Computed values

BiNbO5 (4 0 -1) in Cc; r²SCAN (remark: may be polar); specific surface energy: 0.90 J/m2
Na3SeF (1 1 0) in P4/mbm, another cut of the same face; r²SCAN (remark: may be polar); specific surface energy: 1.21 J/m2
antimony selenide bromide (1 0 1) in P2_1/m; r2SCAN+D4 (remark: perhaps lowered by a distortion); specific surface energy: 0.14 J/m2
Zr5O2 (1 1 2) in C2/c; r²SCAN; specific surface energy: 1.75 J/m2
La3O4 (01-12) in P-3m1; r²SCAN; specific surface energy: 0.77 J/m2
Zr2InC MAX phase (0001); GGA-PBEsol; specific surface energy: 1.70 J/m2
NiGa16Sn7O40 (1 0 1) in Pmm2, spin polarization neglected; r²SCAN; specific surface energy: 1.05 J/m2
Ti6Co8Be15 (3 3 1) in Fm-3m; r²SCAN; specific surface energy: 2.56 J/m2
RuPSe in P21/c, (100) surface; r²SCAN; specific surface energy: 0.83 J/m2
monoclinic gadolinium sesquioxide (2 0 -1); r²SCAN; specific surface energy: 0.87 J/m2
wurtzite boron monophosphide (10-10); r²SCAN; specific surface energy: 1.59 J/m2
NiCu2Au5 in P4/mmm, (113) surface, no spin; r²SCAN; specific surface energy: 1.18 J/m2
monoclinic Cu2SiS3 (1 3 -3); r²SCAN (remark: may be polar); specific surface energy: 0.50 J/m2
zirconium orthogermanate (1 0 0) in I4_1/amd; r²SCAN; specific surface energy: 0.97 J/m2
ZnSnSbP in Cc, (31-1) surface; r2SCAN+rVV10; specific surface energy: 0.75 J/m2
CaY3ZnInSe8 in Pmc21, (011) surface; r2SCAN+rVV10; specific surface energy: 0.68 J/m2